Calculated properties

Compound  Symmetry  Case  Functional  Result
ZrV3N4  Pm-3m  -  MACE-MPA-0 (machine-learned potential)  G_H 90.28 GPa; modulus of elasticity (Hill average) 240.3 GPa; C11 419.4 GPa; C12 145.7 GPa; C44 67.92 GPa; Poisson's ratio ν_H in the Hill approximation 0.331
ZrTi2Cr2N5  R3m  -  PET-OMat-S (machine-learned potential)  G_H 144.4 GPa; modulus of elasticity (Hill average) 359.6 GPa; C11 457.4 GPa; C12 162.5 GPa; C13 138.2 GPa; C33 345.4 GPa
HfZrTi2N4  Pmmm  -  SevenNet-l3i5 (machine-learned potential)  G_H 135.6 GPa; modulus of elasticity (Hill average) 346.2 GPa
CSi2  Imma  -  PET-MAD-S 1.6 (machine-learned potential)  G_H 81.27 GPa; modulus of elasticity (Hill average) 206.0 GPa
As2 Nb1  C2/m  C2/m starting geometry  GGA-PBEsol  G_H 98.67 GPa; modulus of elasticity (Hill average) 239.6 GPa
C2 Nb1 Si1  P3m1  -  PET-OMAD-S (machine-learned potential)  G_H 67.80 GPa; modulus of elasticity (Hill average) 182.3 GPa; C11 320.6 GPa; C12 108.3 GPa; C13 137.2 GPa; C33 360.1 GPa
In2AlAs3  P3m1  on the lattice of In2GaAs3  GGA-PBE  G_H 28.52 GPa; modulus of elasticity (Hill average) 72.21 GPa; C11 94.02 GPa; C12 32.94 GPa; C13 26.45 GPa; C33 103.0 GPa
Co1 Si2 Zr1  P4/mmm  -  PET-OMat-S (machine-learned potential)  G_H 53.64 GPa; modulus of elasticity (Hill average) 141.8 GPa; C11 184.4 GPa; C12 113.0 GPa; C13 94.94 GPa; C33 219.0 GPa
Nb1 S5 Ta1  P1  -  MACE-MPA-0+D3(BJ) (machine-learned potential)  G_H 22.86 GPa; modulus of elasticity (Hill average) 59.87 GPa; Poisson's ratio ν_H in the Hill approximation 0.310; longitudinal wave speed c_L in a polycrystal 4.172 km s⁻¹; polycrystalline transverse sound velocity 2.191 km s⁻¹; θ_D^el 261.8 K
Be1 Li1 P1  P4/nmm  -  WC  G_H 47.47 GPa; modulus of elasticity (Hill average) 114.8 GPa; C11 180.6 GPa; C12 7.99 GPa; C13 24.05 GPa
C5 Hf3 Zr2  C2/m  -  PET-OMat-S (machine-learned potential)  G_H 162.3 GPa; modulus of elasticity (Hill average) 394.2 GPa; Poisson's ratio ν_H in the Hill approximation 0.214; longitudinal wave speed c_L in a polycrystal 6.635 km s⁻¹; polycrystalline transverse sound velocity 4.000 km s⁻¹; θ_D^el 563.9 K
Ge2SSe  P4/mmm  -  PET-OMat-S (machine-learned potential)  G_H 34.25 GPa; modulus of elasticity (Hill average) 88.06 GPa; C11 110.8 GPa; C12 70.23 GPa; C13 23.38 GPa; C33 160.3 GPa